First-principles data

BaAgSi (P63/mmc) by r2SCAN => ρab (phonon-limited, 300 K) 22.76 uOhm cm, ρph(300 K) along c 160.7 uOhm cm, λep 0.430, average distance an electron travels between collisions at room temperature 5.078 nm
trigonal HfW2SiC4 (P3m1) by HSE12 => lowest zone-center optical phonon frequency (negative if imaginary) 75.27 1/cm